{"formula": "CrB-type NiB", "case": "at 9 GPa", "xc": "DFT-PBEsol", "maximum first-shell bond length around nickel [Å]": 2.127, "relative change in volume ΔV/V_0 [%]": -2.944}